Calculated properties

formula	symmetry	system	functional	remark	result
gaseous In(C5Me5)Me	-	name: methyl(pentamethylcyclopentadienyl)indium	ωB97X-D3(BJ)	-	zero-point vibrational energy (ZPVE) 6.990 eV
Hf0.5Zr0.5O2 (polar orthorhombic, No. 29) doped with Al and Ta on 6.25% and 6.25% of the cation sites respectively	-	stress-free, one SQS (Hf14Zr14Al2Ta2O64), homogeneous switching, polar layers become spacers and spacers become polar	r2SCAN	the same calculation in r2SCAN+rVV10 missed its lab check; another path to the same state is lower; real films switch at far lower fields	intrinsic coercive field from max. dE/dP along the path, forward switching 9.3 MV/cm; intrinsic coercive field from max. dE/dP along the path, backward switching 10.1 MV/cm
P at the coincidence interface of Rh(111) with Ti-terminated TiN(111)	-	one solute atom per 1.00 nm², matched at 16:13 surface cells, rotated by 13.9°, TiN strained by -0.4% and -0.4%	r2SCAN	this method missed its lab check; an idealized interface, with no sites tried inside the TiN; the conductor would break within itself first	Rice-Wang change in cleavage work per impurity atom (negative when embrittling), impurity left on the Rh side of the cleaved interface -1.26 eV; solute-induced change in work of separation, with the solute on the Rh side after fracture -0.20 J m⁻²
CHNH2(ads) → NH2(ads) + CH(ads) on hexagonal MoSi2(10-11) (Si termination)	-	-	RPBE//rev-vdW-DF2	-	energy barrier for the surface reaction from the adsorbed initial state 0.75 eV
Pt_5 cluster on the clean W-terminated WC(0001) surface	-	no chemical reaction with the support	RPBE	the same calculation in r2SCAN+rVV10 missed its lab check; a larger cell may hold a lower, longer shape	energy of the heaped or upright form less the flat-lying form 1.49 eV
aqueous cleavage of the Si-Si bond of Si(OH)-Si at a corner of a ten-atom cage cut from silicon and capped with H, as on a (111) face (a cluster model of silicon) by water	-	extra explicit H2O: 3, medium: pure water, mechanism: associative	r2SCAN-D4/SMD//B3LYP-D4	this method missed its lab check; the change with temperature is unreliable	log10 of the pseudo-first-order Eyring rate constant per bond in s⁻¹ at 80 °C in pure water -2.9; log10 of the pseudo-first-order Eyring rate constant per bond in s⁻¹ at 160 °C in pure water -1.6
Ta(NtBu)(NEt2)3 adsorbed on bare InP(110)	-	undissociated, 0.51 molecules/nm²	rev-vdW-DF2//r2SCAN+rVV10	the same calculation in r2SCAN+rVV10 missed its lab check	adsorbate binding energy E_b (more negative = stronger binding) -1.23 eV
fluorine substituting for oxygen in amorphous indium gallium oxide with In:Ga = 3:1	-	Q = +1, fluoride ion, CN = 3, r(Ga–F) = 1.85 Å, r(In–F) = 2.36/2.63 Å	r2SCAN	a learned potential made the glass	highest harmonic frequency from a partial Hessian of the defect atoms only 471 cm⁻¹; Bader charge on that F atom -0.80 e
HfO2 (polar orthorhombic, No. 29) doped with Y and Nb on 6.25% and 6.25% of the cation sites respectively	-	stress-free, one SQS (Hf28Y2Nb2O64), homogeneous switching, polar layers become spacers and spacers become polar	r2SCAN+rVV10	not checked against measurements; another path to the same state is lower	ΔE_sw (switching barrier) 81.5 meV per formula unit
4H-SiC	-	C–As defect pair (C_i–As_Si), 4H polytype, charge 0, spin 1/2, on the hexagonal site of Si, about Cs symmetry, nucleus: C with 4 Si at 1.85 to 1.91 Å, 2.64 Å from the atom with the most spin, mean of 2 alike	HSE06	-	smallest-magnitude principal value of the ¹³C hyperfine tensor 21.9 MHz; intermediate-magnitude principal value of the ¹³C hyperfine tensor 22.2 MHz; principal ¹³C hyperfine coupling constant of largest magnitude 30.2 MHz; core contribution to A_iso(¹³C) -2.02 MHz
polar orthorhombic (Pca21) HfO2 with Ba on 3.12% of the cation sites and compensating vacancies on 1.56% of the O sites	-	(111) film at -3% biaxial strain, one quasi-random Hf31BaO63 cell, uniform polarization reversal with oxygen crossing the cation planes, through Pbcm	LDA	not checked against measurements	ΔE_sw (switching barrier) 120.6 meV per formula unit; ΔE(reversed − initial), same dopant site occupancy -9.6 meV per formula unit; spontaneous polarisation along c, taken as half the switched charge 61.2 μC/cm2
Ti(OiPr)4 adsorbed on fluorinated wurtzite ZnO(10-10), with 11.9 F per nm²	-	coverage 0.50 per nm², intact	r2SCAN+rVV10	the surface is metastable, as it has a lower form; a bond of the surface opens	shortest adsorbate–surface Ti–F distance 2.15 Å; shortest adsorbate–surface O–Zn distance 1.91 Å; largest Ti-O bond length change upon adsorption 0.152 Å; largest C-O bond length change upon adsorption 0.041 Å
the gas-phase dissociative electron attachment e⁻ + Mo(NtBu)2 → Mo(NtBu) + NtBu⁻	-	-	B2GP-PLYP-D3(BJ)//ωB97X-D3(BJ)	not checked against measurements; a ground state's spin is unsure; spin-contaminated	thermodynamic energy threshold E_thr at 0 K 4.87 eV
W(CO)6(ads) on bare monoclinic-phase HfO2(-111)	-	undissociated, 0.76 molecules/nm²	r2SCAN+rVV10	-	shortest adsorbate–surface O–Hf distance 2.17 Å; shortest adsorbate–surface C–O distance 1.33 Å; largest W-C bond length change upon adsorption 0.150 Å; largest C-O bond length change upon adsorption 0.131 Å
corundum (Al2O3)	-	O–O defect pair (O_i–O_i), charge -2, atom: Al with 5 O at 1.79 to 1.88 Å, 1.8 Å from the defect	PBEsol ΔSCF on r2SCAN geometries	such values missed their lab check, which had only other elements	Al 2p XPS chemical shift relative to the defect-free host -0.78 eV
Pt3Sb	I4/mmm	r2SCAN lattice parameters and atomic positions	PBEsol + Boltzmann transport with a constant mean free path	the same calculation in r2SCAN missed its lab check; so anisotropic that a polycrystal's value can lie far from the mean	ordinary low-field Hall coefficient R_H for B ∥ a at 295 K (negative for electrons) 9.58 ×10⁻¹⁰ m³/C; low-field ordinary R_H (295 K, H ∥ c) 8.50 ×10⁻¹⁰ m³/C; ordinary R_H at 295 K (low-field limit, directional average, negative if electron-like) 9.22 ×10⁻¹⁰ m³/C
HfZrO4	P-1	C interstitial defect, chemically ordered alloy	HSE06	a lower state may be missing; a charge may not be stable; this method missed its lab check on levels	emission FWHM at 300 K for hole capture in charge state +1 0.92 eV
pair of neutral O and Xe atoms in vacuum	-	most stable electronic state found, E = 0 for the dissociated atoms	scalar-relativistic CCSD(T)	not checked against measurements	potential energy of interaction with the atoms 0.5 Å apart 868.0 eV; potential energy of interaction with the atoms 0.6 Å apart 496.6 eV; potential energy of interaction with the atoms 0.7 Å apart 303.5 eV; potential energy of interaction with the atoms 0.8 Å apart 191.9 eV; potential energy of interaction with the atoms 0.9 Å apart 120.4 eV; potential energy of interaction with the atoms 1 Å apart 73.45 eV
gas-phase dissociation WCp2H2⁺ → WCpH2 + Cp⁺	-	-	ωB97M-V//ωB97X-D3(BJ)	not checked against measurements; a ground state's spin is unsure	D(0 K) 7.66 eV
wurtzite AlN	-	substitutional Mg impurity at the Al site, direction-averaged, defect charge -1, carrier-phonon scattering not included	r2SCAN + T-matrix and Boltzmann transport	this method missed its lab check on dopants that give free carriers; the defect's scattering is probably a little low	n_defect for a 10% reduction in κ_L at 300 K 4.2e+19 cm⁻³; n_defect for a 50% reduction in κ_L at 300 K 6.7e+20 cm⁻³
binding of neutral C2H6O2 to [TaO(OH)3(H2O)2] in water yielding [Ta(C2H4O2)(OH)3(H2O)] and 2 H2O	-	ligand, in any protonation state: ethylene glycol	r2SCAN-D4/SMD//B3LYP-D4 with 12 explicit outer waters	not checked against measurements, and ωB97M-V/SMD's mean absolute error on binding constants is 1.8 log units	log K_eq at 25 °C 6.1
beta-Si3N4	-	substitutional Ti impurity at the Si site, uncharged defects at 1E20/cm3, mean over crystal directions	HSE06 (partly with r2SCAN force constants) + T-matrix and Boltzmann transport	the same calculation in r2SCAN missed its lab check; this method makes the pure crystal's conductivity far too high	phonon thermal conductivity at 200 K 159 W m⁻¹ K⁻¹; phonon thermal conductivity at 400 K 83.2 W m⁻¹ K⁻¹; phonon thermal conductivity at 600 K 57.5 W m⁻¹ K⁻¹
gaseous Rh(SiH3)(CO)2⁺	-	cation of: dicarbonyl(silyl)rhodium	ωB97M-V//ωB97X-D3(BJ)	-	spin degeneracy of the electronic ground state 2
the gas-phase reaction Al(CH3CH(CH2)CH3)2I → AlH(CH3CH(CH2)CH3)I + CH3C(CH2)CH3	-	-	transition-state theory on r2SCAN-D4//PBE0-D3(BJ) with Lindemann falloff	the same calculation in ωB97M-V missed its lab check on main-group rates; the saddle lies below the separated products	log10 k (s⁻¹) at 300 °C in 100 Pa N2 4.5